First-principles data

At the PBEsol level, a neutral titanium vacancy (site 3 of 3) in rhombohedral ZrTi₃NbN₅ in R3m (40-atom cell, chemical potentials of the pure elements) (remark: doubtful: the cells may differ in a second way, such as a distortion that only some of them made, so their differences needn't come from the stated change) shows a formation energy of 3.48 eV. According to LDA, an iodine atom occupying a tellurium lattice site (12-fold site) in rhombohedral Pd₂₀Te₇ in R-3 (1 out of 14) has a density of states within about 0.4 eV of the Fermi level of 0.461 states/eV per atom. According to PBEsol, a carbon atom occupying a phosphorus lattice site (5-fold site) in beta-WP₂ (C doping level: 6.25%) has a density of states within about 0.4 eV of the Fermi level of 0.213 states/eV per atom. At the r2SCAN+SOC level, tetragonal La₂Ag₃GaAl₄ in P-4m2 shows a density of states within about 0.4 eV of the Fermi level of 0.434 states/eV per atom. According to r2SCAN+rVV10, an ultrathin sheet of rhombohedral SiSb₂Te₄ in R-3m (1 ML) has an ionization potential of 4.77 eV. At the LDA level, Al substituting for Sn in SnGe9 in I-4m2 (1 in 5) shows a density of states within about 0.4 eV of the Fermi level of 0.103 states/eV per atom. At the PBEsol level, rhombohedral ordered YTe₀.₅S₀.₅ in R3m (remark: doubtful: the average over energy may be far from the value at the Fermi level itself, and can even change the other way) shows a density of states within about 0.4 eV of the Fermi level of 0.283 states/eV per atom. At the HISS level, an ultrathin sheet of SnAt₂ shows an electron affinity of 3.90 eV. According to PET-MAD-S 1.6 (machine-learned potential), Si8GeCSn6 in Cm has a bulk modulus of 68 GPa. At the r2SCAN level, orthorhombic ZnAg₄ in Immm shows a volume of 16.7 Å³/atom. According to HSE06, a chlorine atom occupying a bromine lattice site (5-fold site) in orthorhombic Li₂MnBr₄ in Cmmm (1 out of 16) has a calculated widest gap near the Fermi level of 4.448 eV, a calculated gap between filled and empty levels of 4.448 eV, a net spin moment of the cell of 20 μB and a largest spin moment on one atom of 4.658 μB. According to r2SCAN, tetragonal Pt₂Ni₃ in I4/mmm has a volume of 12.6 Å³/atom. According to PBEsol, the (100) surface of tetragonal SrCoRuGe₂ in I-4m2 (4.1 Å thin film) (remark: doubtful: this method may have relaxed the cell to another structure than the given one) has a magnetic moment of 0.27 μB/atom. At the r2SCAN+rVV10 level, a beryllium atom occupying a platinum lattice site in delafossite PtCoO₂ (1 out of 7) shows a density of states within about 0.4 eV of the Fermi level of 0.102 states/eV per atom. At the rVV10 level, an ultrathin sheet of orthorhombic TaWS₄ in Pmmn (3 monolayers) shows a density of states within about 0.2 eV of the Fermi level of 0.433 states/eV per atom. According to r2SCAN, a bismuth atom occupying a calcium lattice site in tetragonal CaPdF₄ in I4/mcm (1 out of 4) has a substitution energy of 5.92 eV. According to HSE06, Cl substituting for I in Cs5Br3I2 in C2/m (1 in 6) has a lattice constant a of 18.90 Å, a lattice constant b of 5.175 Å, a lattice constant c of 13.56 Å, a mean distance from the doped site to its 7 nearest neighbours of 3.880 Å and a change in volume per atom of -1.943 %. At the r2SCAN level, the (100) surface of monoclinic ScZr₂Au₆ in C2/m (4.3 Å thin film) shows a mean distance to the nearest neighbour of 2.687 Å, a distance between the film's outermost nuclei of 3.447 Å and a shortest distance between two atoms of 2.637 Å. According to r2SCAN, rhombohedral Ba₆IrPt in R-3 has a volume of 48.8 Å³/atom. According to HSE06, orthorhombic Pt₅In in Cmmm (remark: doubtful: it includes the strain energy of another functional's geometry) has a formation energy of -0.35 eV/atom. According to PBEsol, the (11-20) surface of CoOsF6 in R-3 (7.8 Å film) has a largest spin moment on one atom of 2.669 μB. According to MACE-MPA-0 (machine-learned potential), a neutral aluminum-on-palladium antisite defect (site 1 of 5) in tetragonal Sc₃Pd₁₂Al in P4/mmm (32-atom cell, chemical potentials of the pure elements) has a formation energy of -0.28 eV. According to PBEsol, Ba3Cu2Fe2O5Se2 in I4/mmm (remark: not the ground state) has a lattice constant a of 3.964 Å and a lattice constant c of 28.30 Å. According to r2SCAN, an arsenic atom occupying a selenium lattice site in tetragonal ordered CaSe₀.₅Te₀.₅ in P4/mmm (As doping level: 25%) has a lattice constant a of 4.374 Å, a lattice constant c of 6.186 Å, a mean distance from the doped site to its 6 nearest neighbours of 3.112 Å and a change in volume per atom of 0.529 %.